crystal & space group & functional & remark & formation energy [eV per atom] \\
\hline
tetragonal ordered HgS$_{0.5}$Te$_{0.5}$ & No. 122 & r2SCAN+SOC & doubtful: it includes the strain energy of another functional's geometry & -0.23 \\
CsZnAs & P-6m2 & HSE06 & - & -0.51 \\
Ti8ZnSb2 & C2/m & r2SCAN+D3(BJ) & doubtful: it includes the strain energy of another functional's geometry & -0.29 \\
orthorhombic Ru$_{2}$Ni & No. 63 & r2SCAN & - & 0.07 \\